Calculated properties

When the (210) surface of RbAcSiO4 (space group Pnma) is calculated with DFT-r2SCAN, the specific surface energy is 0.74 J m-2.

When the (110) face of O7Sc2Ti2 (space group Fd-3m, cubic) is calculated with DFT-r2SCAN (remark: perhaps lowered by a distortion), the specific surface energy is 1.01 J m-2.